Calculated properties

Calculations on the BaAl2O(BO3)2(0001) surface (R32) with DFT-r2SCAN yield an E_surf of 0.77 J m⁻².
With DFT-r2SCAN, we obtain for the Cu6As(11-21) surface (P63/m) an E_surf of 1.02 J m⁻².
With DFT-r2SCAN, we obtain for the (121) surface of In3BO6 (Pnma) an E_surf of 1.27 J m⁻².
With DFT-r2SCAN, we obtain for the GaAl4Cr2V5O18(1-10) surface (P-1) an E_surf of 1.51 J m⁻².
Calculations on the stillwellite-type BaBPO5(21-30) surface with DFT-r2SCAN yield an E_surf of 0.66 J m⁻².
Calculations on the Cu4S3(10-10) surface (P63/m) with DFT-r2SCAN yield an E_surf of 0.37 J m⁻².
Calculations on the Ga2V4O9(10-14) surface (P-3c1) with DFT-r2SCAN yield an E_surf of 1.45 J m⁻².
With DFT-r2SCAN, we obtain for the MgCo3B2(20-21) surface (P6/mmm) (no spin) an E_surf of 2.53 J m⁻².
Calculations on the Fe5Co4Si(100) surface (Cmmm) with DFT-r2SCAN yield an E_surf of 2.53 J m⁻².
Calculations on the Ra2Zr6N9(100) surface (P-1) with DFT-r2SCAN yield an E_surf of 0.33 J m⁻².
Calculations on the chalcopyrite BeSnAs2(116) surface with DFT-r2SCAN yield an E_surf of 0.90 J m⁻².
With DFT-r2SCAN, we obtain for the TlMg11Se8S4(001) surface (P1) an E_surf of 0.54 J m⁻².
Calculations on the Ti8C2N5(110) surface (Immm) with DFT-PBEsol yield an E_surf of 1.80 J m⁻².
Calculations on the LaPd3Si(100) surface (P4mm) with DFT-PBEsol yield an E_surf of 1.46 J m⁻².
Calculations on the AgI(210) surface (P4/nmm) with r2SCAN+rVV10 (remark: perhaps lowered by a distortion) yield an E_surf of 0.28 J m⁻².
Calculations on the (41-50) surface of K2Hf3Pd9P7 (P-6) with DFT-r2SCAN (remark: perhaps lowered by a distortion) yield an E_surf of 0.98 J m⁻².
With DFT-r2SCAN, we obtain for the (101) surface of LaAsO4 (I41/a) an E_surf of 1.00 J m⁻².
With DFT-r2SCAN, we obtain for the CaY4Cu4Zn(100) surface (P4/m) an E_surf of 1.09 J m⁻².
Calculations on the RbScTe2(20-21) surface (P63/mmc) with r2SCAN+rVV10 yield an E_surf of 0.48 J m⁻².
With r2SCAN+rVV10, we obtain for the HfGe11S24(103) surface (P2) (remark: may be polar) an E_surf of 0.63 J m⁻².
With DFT-r2SCAN, we obtain for the Sc5HfN4(401) surface (C2/m) an E_surf of 1.81 J m⁻².
With DFT-r2SCAN, we obtain for the MoO3(11-23) surface (R3c) (remark: may be polar) an E_surf of 0.83 J m⁻².
With DFT-r2SCAN, we obtain for the CsSc2ThTe2(10-11) surface (P-3m1) an E_surf of 0.06 J m⁻².
Calculations on the Ga2Se5(001) surface (C2/m) with r2SCAN+rVV10 yield an E_surf of 0.19 J m⁻².
Calculations on the La3NTe3(100) surface (Cmce) with r2SCAN+rVV10 yield an E_surf of 0.53 J m⁻².
With DFT-r2SCAN, we obtain for the Cu4CdZnGe2O8(001) surface (P2) an E_surf of 0.67 J m⁻².
Calculations on the Sc5Zr2Ta3Os10(102) surface (I4/mmm) with DFT-r2SCAN yield an E_surf of 3.01 J m⁻².
With DFT-r2SCAN, we obtain for the LaNi4B(11-22) surface (P6/mmm) (no spin) an E_surf of 1.71 J m⁻².
Calculations on the Ca5AlSiSb(201) surface (Ima2) with DFT-r2SCAN yield an E_surf of 0.71 J m⁻².
Calculations on the HgBe4Te5(312) surface (I-4) with r2SCAN+rVV10 yield an E_surf of 0.49 J m⁻².
Calculations on the Li4WO5(311) surface (C2/c) with DFT-r2SCAN yield an E_surf of 0.74 J m⁻².
Calculations on the (111) surface of BeCoAlO4 (Pnma) (no spin) with DFT-r2SCAN yield an E_surf of 2.16 J m⁻².